r²SCAN predicts that ScGeBiTe4 [R3m, No. 160] has a reciprocal of the direction-averaged inverse hole effective mass of 0.336 m_e.
PBEsol+D3(BJ) predicts that InAl3O6 [R3] has a reciprocal of the direction-averaged inverse hole effective mass of 2.314 m_e.